[r2SCAN meta-GGA] Zr₃O₄F₄ (Cmmm, no. 65): cell volume per atom = 13.9 Å^3/atom
[r²SCAN+rVV10] TiTa2W (F-43m): cell volume per atom = 16.9 Å^3/atom
[DFT (PBEsol)] SrCu2O2 (I41/amd), compare: mixture: PBEsol equilibrium volume = 14.29 Å^3/atom, PBEsol formation energy = -1.399 eV per atom
[r²SCAN+U] La₂FeRhO₆ (R3̄, no. 148): total magnetic moment per atom = 0.00 μ_B/atom